Computed values

Calculations on Ni6Cu2Ga (P42/mnm) with r2SCAN meta-GGA yield a magnetisation μ$_{0M}$ of 0.26 T and a spin polarization ratio at the Fermi level of -53 %.